Calculated properties

Formula; System; Theory; Zero-point correction to the activation barrier (from the adsorbed state) [eV]; Zero-point correction to the transition-state energy (relative to the separated reactants) [eV]; Zero-point correction to the reaction energy (from the separated reactants to the separated products) [eV]
α-cristobalite SiO2(101) with 4.9 single silanols per nm²; "etch step (*O)SiF3 + HF(g) + NH3(g) → *OH + NH3(g) + SiF4(g) (HF breaking the last Si-O back bond, with NH3 as the proton's relay; once the site has reacted with 2 HF), 1.63 nm² cell"; r2SCAN+rVV10; -0.10; 0.18; 0.08